Computed values

Within Boltzmann equation in r²SCAN+U, the magnesium titanium oxide Mg₂Ti₃O₈ in #186 is found to have a share of the lattice thermal conductivity that is tunnelling between modes at 300 K by the Boltzmann equation in r2SCAN+U of 18.86 %, a mean width of the phonons, as a share of their frequency, at 300 K by the Boltzmann equation in r2SCAN+U of 5.13 % and a mean lattice thermal conductivity in r2SCAN+U at 300 K of 5.00 W/(m K). rhombohedral Lu₆UO₁₂ was studied in r²SCAN, from the elastic constants, where its longitudinal sound speed of a polycrystal equals 4.96 km/s, its shear sound speed of a polycrystal equals 2.55 km/s and its Debye temperature from the elastic constants equals 355 K.